With rev-vdW-DF2, we obtain for YZnSn (P63/mmc) a cell volume per atom of 23 Å³/atom.
With r2SCAN+U, we obtain for Mg2V4O9 (P-1) a cell volume per atom of 10 Å³/atom.
With DFT (PBEsol), we obtain for Ta2AuAl3 (P63/mmc) a cell volume per atom of 16 Å³/atom.
Calculations on monoclinic Cd3TeO6 with DFT (r2SCAN) yield a cell volume per atom of 13 Å³/atom.